Compound & Case & Functional & Remark & Result \\
\hline
rocksalt MgO with 1 Mg replaced by Be in a supercell of 16 formula units & unstressed R3m cell, pseudocubic setting a ≤ b ≤ c, monodomain, constant strain, 0 K & r²SCAN+rVV10 with PBEsol's Born charges and ε∞ & not checked against measurements; r2SCAN+rVV10 misses the rise in permittivity seen in real (Be,Mg)O films & permittivity between fields of ±1 MV/cm (along c) 9.80; polarization induced by 1 MV/cm (along c) 0.78 μC/cm²; energy density stored at 1 MV/cm (along c) 0.39 J/cm³ \\
rocksalt MgO with 2 Mg replaced by Be in a supercell of 16 formula units & one quasi-random cell, (001) film clamped to the lattice of VN, space group P1, pseudocubic axes a ≤ b, single domain at 0 K and fixed strain & LDA & not checked against measurements; r2SCAN+rVV10 misses the rise in permittivity seen in real (Be,Mg)O films & permittivity between fields of ±1 MV/cm (normal to the film) 11.7; polarization induced by 1 MV/cm (normal to the film, in the stiffer sense) 0.94 μC/cm²; energy density stored at 1 MV/cm (normal to the film, in the stiffer sense) 0.47 J/cm³ \\
perovskite BaTiO3 with 1 Ti for Ba and 1 Ba vacancy in 8 formula units & lowest arrangement found, stress-free, space group Pm, pseudocubic axes a ≤ b ≤ c, single domain at 0 K and fixed strain & PBEsol & the same calculation in r2SCAN+rVV10 missed its lab check; the cell is polar, so this may be a frozen ferroelectric's response & permittivity between fields of ±1 MV/cm (along a) 58.0; polarization induced by 1 MV/cm (along a) 5.05 μC/cm²; energy density stored at 1 MV/cm (along a) 2.18 J/cm³ \\
Zr-doped SrTiO$_{3}$ perovskite (1 Zr replacing Ti per 4 f.u.) & stress-free, space group P1, pseudocubic axes a ≤ b ≤ c, single domain at 0 K and fixed strain & r²SCAN+rVV10 with PBEsol's Born charges and ε∞ & this method missed its lab check; seems to include a switch that may be irreversible; the cell is polar, so this may be a frozen ferroelectric's response; its symmetry isn't settled; omits the quantum motion that keeps real SrTiO3 non-polar & permittivity between fields of ±1 MV/cm (along b) 163; polarization induced by 1 MV/cm (along b, in the stiffer sense) 8.01 μC/cm²; energy density stored at 1 MV/cm (along b, in the stiffer sense) 3.42 J/cm³; polarization induced by 1 MV/cm (along b, in the softer sense) 20.62 μC/cm²; energy density stored at 1 MV/cm (along b, in the softer sense) 3.85 J/cm³ \\
coherent, periodic multilayer of rock-salt-type MgO and BeO with layers parallel to (001) & 1 and 1 cation planes in turn, stress-free, space group P21, pseudocubic axes a ≤ b, single domain at 0 K and fixed strain & PBEsol & not checked against measurements; the rock-salt cell is probably only metastable; r2SCAN+rVV10 misses the rise in permittivity seen in real (Be,Mg)O films & permittivity between fields of ±1 MV/cm (normal to the layers) 7.64; polarization induced by 1 MV/cm (normal to the layers) 0.59 μC/cm²; energy density stored at 1 MV/cm (normal to the layers) 0.29 J/cm³ \\
anatase TiO2 with 1 Pb for Ti and 2 Ta for Ti in 8 formula units & lowest arrangement found, stress-free, space group P2, the ideal anatase cell's axes a ≤ b, single domain at 0 K and fixed strain & r²SCAN+rVV10 with PBEsol's Born charges and ε∞ & this method missed its lab check; functionals disagree on how polar it is & permittivity between fields of ±1 MV/cm (along b) 39.4; polarization induced by 1 MV/cm (along b, in the stiffer sense) 3.31 μC/cm²; energy density stored at 1 MV/cm (along b, in the stiffer sense) 1.64 J/cm³; polarization induced by 1 MV/cm (along b, in the softer sense) 3.49 μC/cm²; energy density stored at 1 MV/cm (along b, in the softer sense) 1.76 J/cm³ \\
superlattice built from repeated rutile TiO$_{2}$/ZrO$_{2}$ (100) bilayers & 1 and 1 cation planes in turn, stress-free, space group Cmc21, the ideal rutile cell's axes, single domain at 0 K and fixed strain & LDA & the same calculation in r2SCAN+rVV10 missed its lab check; the cell is polar, so this may be a frozen ferroelectric's response; undoped rutile TiO2 comes out much too soft & permittivity between fields of ±1 MV/cm (normal to the layers) 42.7; polarization induced by 1 MV/cm (normal to the layers) 3.69 μC/cm²; energy density stored at 1 MV/cm (normal to the layers) 1.88 J/cm³ \\
perovskite SrHfO3 with 2 Ba for Sr in 8 formula units & one quasi-random cell, stress-free, space group P21/m, pseudocubic axes a ≤ b ≤ c, single domain at 0 K and fixed strain & r²SCAN+rVV10 with PBEsol's Born charges and ε∞ & not checked against measurements & permittivity between fields of ±1 MV/cm (along b) 32.5; polarization induced by 1 MV/cm (along b) 2.79 μC/cm²; energy density stored at 1 MV/cm (along b) 1.39 J/cm³ \\